When the reaction O-H* + Ta(NtBu)(NEtMe)3 → O-Ta(NtBu)(NEtMe)2* + HNEtMe (first ligand exchange) on α-cristobalite SiO2(101) with a single-silanol surface concentration of 4.9 × 10¹⁴ cm⁻² (1.63 nm² cell) is calculated with r2SCAN+rVV10, the vacuum-aligned highest occupied eigenvalue of the initial slab is -8.31 eV, the vacuum-referenced LUMO level of the slab prior to the reaction is -1.60 eV, the position of the slab's highest filled level on the vacuum scale following the reaction and release of any volatile product is -5.51 eV and the slab LUMO energy relative to vacuum after the reaction step (any gaseous product removed) is -1.05 eV.